Simulation summary

formula & space group & case & method & remark & result \\
\hline
Al$_2$O$_3$ layer on the (0001) surface of GaN & - & O atom (bonded to 3 Al at 1.72 to 2.00 Å; 1.9 Å from the defect's centre; 2.9 Å into the amorphous Al2O3 from the interface at the N face (000-1) of GaN) at interstitial H (charge +1; 3.5 Å into the amorphous Al2O3 from the interface at the N face (000-1) of GaN) in a stack & HSE06 ΔSCF & atoms' shifts narrowly missed their lab check; one small model of the interface; the glass has partly ordered; includes a wider rearrangement of the stack & O 1s core-level shift relative to the same atom in the defect-free structure 0.63 eV \\
chromium–iridium neutral-atom pair in isolation & - & lowest state found, V(r)/(Z_1Z_2e²/4πε_0r) & scalar-relativistic r2SCAN & not checked against measurements; lacks spin-orbit coupling, which matters here & φ(r = 1 Å) 0.00509; φ(r = 1.1 Å) 0.00331; φ(r = 1.2 Å) 0.00209; φ(r = 1.3 Å) 0.00126; φ(r = 1.4 Å) 0.000710; φ(r = 1.5 Å) 0.000351 \\
Al(C$_2$H$_5$)$_3$(ads) on (Al,Sc)-terminated Al$_3$Sc(111) with Cl preadsorbed at 6.9 nm⁻² & - & lateral cell area: 1.16 nm² & rev-vdW-DF2 & - & longest Al-C bond length in the adsorbate 2.00 angstrom; d_C–C of the adsorbed species 1.53 angstrom \\
non-crystalline InGaZnO$_4$ formed by cooling at 270 kelvin per picosecond & - & Zn atom (bonded to 4 O; 3.75 Å from the defect) at interstitial H (charge -1; as H on metal; nearest metals In at 1.9 Å, In at 1.9 Å, Zn at 2.9 Å, Ga at 3.1 Å and Zn at 3.7 Å) & DFT (r2SCAN) & such values missed their lab check; a learned potential made the glass; usually not the lowest form at this charge & C_Q(⁶⁷Zn) 25.2 MHz; electric field gradient asymmetry parameter 0.44 \\
Cu (copper) & Fm$\bar{3}$m & substitutional Pb on the Cu site at the maximum of the generalized stacking fault energy (GSFE) curve for 1/6[11$\bar{2}$] slip on the (111) plane & PBEsol on r2SCAN geometries & not checked against measurements & segregation energy at the site closest to the fault plane (negative = bound) -0.195 eV \\
amorphous SiO$_2$ with 4.1×10¹⁴ OH/cm² & - & reaction [C2H3O2]* + Ru(EtCp)2 → EtCp* + [C2H3O2]Ru(EtCp) (Ru(EtCp)2 = bis(ethylcyclopentadienyl)ruthenium) at a full inhibitor layer of acetic acid (bound by AcOH + OH* → C2H3O2* + H2O; 3.4 per nm²), less one molecule per cell,, slab cell with a surface area of 1.45 nm² & HSE06-D3(BJ)//r2SCAN+rVV10 & not checked against measurements; one patch of a glass that a learned potential made; the slab has a lower form & reaction energy to the adsorbed products, relative to the separated reactants 1.65 eV; net reaction energy with reactants and products at infinite separation 2.84 eV \\
amorphous WO$_3$ with an OH density of 4.1 nm⁻², as a model of native W oxide & - & reaction O-H* + Ru(EtCp)2 → O-Ru(EtCp)* + EtCpH (Ru(EtCp)2 = bis(ethylcyclopentadienyl)ruthenium) at a full inhibitor layer of (dimethylamino)trimethylsilane (bound by SiMe3(NMe2) + H* → SiC3H9* + C2H7N; 2.7 per nm²), surface cell area 1.46 nm², p = 10 Pa & transition-state theory on HSE06-D3(BJ)//r2SCAN+rVV10 & not checked against measurements; a higher saddle may lie on the way; an unconfirmed saddle; one patch of a glass that a learned potential made; with estimated vibrations & activation energy for reaction out of the adsorbed state from the Arrhenius equation at 250 °C 3.95 eV; common logarithm of the forward reaction rate coefficient (per second, from the adsorbed state) at 250 °C -24.9; log10 of the rate constant of the reverse reaction in s⁻¹ at 250 °C 9.8; base-10 logarithm of the reactive sticking coefficient, 250 °C -37.0 \\
aqueous [RuO$_2$F$_2$(OH)]⁻ ion & - & trigonal bipyramidal, triplet & B3LYP-D4/C-PCM with no outer waters & - & highest harmonic vibrational frequency 3693 cm⁻¹ \\
Σ27 (115)[1-10] symmetric tilt grain boundary in rock-salt TaC & - & - & DFT (PBEsol) & not checked against measurements & ideal work of separation 3.02 J m⁻² \\
clean Ru(0001) surface & - & reaction [C2H5S]* + HfCl4 → Cl* + [C2H5S]HfCl3 at a full inhibitor layer of diethyl sulfide (bound by Et2S → C2H5S* + C2H5*; 2.5 per nm²), surface cell area 1.57 nm², p = 10 Pa & transition-state theory on optB88-vdW//r2SCAN+rVV10 & not checked against measurements; from a constrained structure, not a true saddle; the products lie above the transition state; the separated products may be too high; with estimated vibrations & log10 of the site-normalized net reaction rate in s⁻¹ at 150 °C, with competing channels neglected -10.0; log10 of the site-normalized net reaction rate in s⁻¹ at 250 °C, with competing channels neglected -5.0; log10 of the site-normalized net reaction rate in s⁻¹ at 350 °C, with competing channels neglected -3.3 \\
AlAs (aluminium arsenide) & - & Na at an interstitial site (Na$_\text{i}$) & DD-RSH-CAM & a lower state may be missing; this method missed its lab check & highest stable defect charge state 1 e; q$_{min}$ (lowest stable charge state) 0.00 e \\
reaction Rh(acac)* + O* → Rh* + CH3C(O)2CHC(CH3)O* on Rh(111) & - & acac: acetylacetonate & RPBE//rev-vdW-DF2 & the saddle is only one stage's, and another may be higher; DFT didn't follow the whole path & transition-state energy relative to the separately adsorbed reactants 1.54 eV \\
B$_4$C (tetraboron carbide) & Cm & Cl substituting for C (ClC), 2a site, CN = 4 (B), d$_{avg}$ = 1.56 Å & r2SCAN with HSE06 band edges & the carriers may be the host's own; a further charge may be stable & q$_{min}$ (lowest stable charge state) -2 e \\
bare monoclinic ZrO2(-111) & - & etch step CH3F(g) → CH3 (on 1 O) + F (on 1 Zr) (CH3F breaking its C-F bond), 1.33 nm² cell & rev-vdW-DF2//r2SCAN+rVV10 & not checked against measurements & initial-state adsorption energy E$_{ads}$ (negative values indicate binding) -0.60 eV; reaction energy from the separated reactants to the product -1.76 eV \\
cubic diindium trioxide & - & oxygen–indium divacancy (VO–VIn), charge 0, spin 1/2, on the In site with 6 O at a mean 2.19 Å, about C1 symmetry, nucleus: O with 3 In at 2.17 to 2.28 Å, with the most spin & hybrid DFT (HSE06) & this charge is never the stable one & ¹⁷O isotropic hyperfine coupling constant -52.0 MHz; anisotropic ¹⁷O hyperfine coupling constant b (A∥ = a + 2b) -132 MHz; ¹⁷O quadrupolar coupling constant C$_Q$ -13.5 MHz; asymmetry parameter η 0.09; site spin magnetisation (Voronoi-cell integration) 0.905 electrons; l = 0 projected spin population in the atom's PAW sphere 0.013 electrons \\
clean (100)-oriented TiN surface & - & surface Ti atom (bonded to 5 N, and to O of the adsorbate; 0.1 Å above the adsorbate-free surface's top heavy atom; one of 2 alike) beside intact adsorbed MoO2Cl2, surface coverage 0.86 nm⁻² & r2SCAN on r2SCAN+rVV10 geometries & - & net Bader charge of the titanium atom in the ground state 1.90 e; Bader charge of Ti with the core hole (hole charge included) 1.55 e \\
gas-phase reaction SiF2 → SiF + F & - & - & a collision-limit estimate on CCSD(T)//PBE0-D3(BJ) with Lindemann falloff & not checked against measurements & log10 of the upper limit to the rate constant in s⁻¹ at 300 °C in 100 Pa of N$_2$ -48.0 \\
tellurium-doped HfO$_2$ in the polar Pca2_1 phase, Te on 6.25% of cation sites & - & zero stress, single Hf$_{30}$Te$_2$O$_{64}$ SQS, homogeneous polarization switching via the tetragonal phase & r2SCAN+rVV10 & not checked against measurements; the tetragonal structure is distorted & ferroelectric switching barrier 105.5 meV per formula unit; ΔE(reversed − initial), same dopant site occupancy 2.8 meV per formula unit; c-axis spontaneous polarization, half the polarization change on switching 49.7 μC cm⁻² \\
NO on Mo(321) & - & - & RPBE//rev-vdW-DF2 & the same calculation in rev-vdW-DF2 missed its lab check on binding energies; some starts fell apart, so it may be short-lived & ΔG$_{ads}$ (harmonic approximation, 200 °C, 10 Pa) -1.68 eV; ΔG$_{ads}$ (harmonic approximation, 300 °C, 10 Pa) -1.42 eV; ΔG$_{ads}$ (harmonic approximation, 400 °C, 10 Pa) -1.17 eV \\
ordered Ga$_{0.125}$Al$_{0.875}$N & Cm & Co at an interstitial site (Co$_\text{i}$), ordered alloy, under the most favorable growth conditions for the defect, Δμ_Co = -0.12 eV relative to the elemental phase & r2SCAN with HSE06 band edges & a lower state may be missing; not checked against measurements & formation energy for E$_F$ in the middle of the band gap 5.00 eV \\
H$_2$/TaSi$_2$(10$\bar{1}$2) (Si-terminated) & - & - & detailed balance with unit sticking on rev-vdW-DF2 & this method missed its lab check on binding energies & lg(k$_{des}$/s⁻¹) at T = 200 °C 11.2; lg(k$_{des}$/s⁻¹) at T = 300 °C 11.2; lg(k$_{des}$/s⁻¹) at T = 400 °C 11.1 \\
AlN (aluminium nitride) & - & Re substituting for Al (ReAl) & r2SCAN with HSE06 band edges & - & ZPL energy for electron capture by the +2 charge state 3.13 eV; relaxation energy E$_{rel}$ (electron capture, initial charge +2) 0.70 eV; average phonon energy for electron capture in charge state +2 84 meV; lower limit of the Huang-Rhys parameter for electron capture at q = +2 8.4; classical activation energy for non-radiative electron capture by a centre of charge +2 2.11 eV; luminescence band width at 300 K for capture of an electron by the defect with charge +2 0.59 eV \\
Si (elemental silicon) & - & Co at an interstitial site adjacent to C on a lattice site (Co$_\text{i}$–C$_\text{Si}$), charge 0, spin 1/2, about C2v symmetry, nucleus: Co with 9 Si at 2.34 to 2.66 Å, part of the defect and with the most spin & DD-PBE0 on HSE06 geometries & not checked against measurements & cobalt-59 electric quadrupole coupling constant eQV_zz/h -104 MHz \\
Si$_2$ON$_2$ (disilicon dinitride oxide) & Cmc2$_1$ & Li substituting for Si (LiSi) & DD-RSH-CAM & - & Li–O nearest-neighbour bond length for charge -2 1.73 angstrom; off-centre displacement of the Li atom at charge -2 0.19 angstrom; Li–O nearest-neighbour bond length for charge -3 1.76 angstrom; off-centre displacement of the Li atom at charge -3 0.11 angstrom \\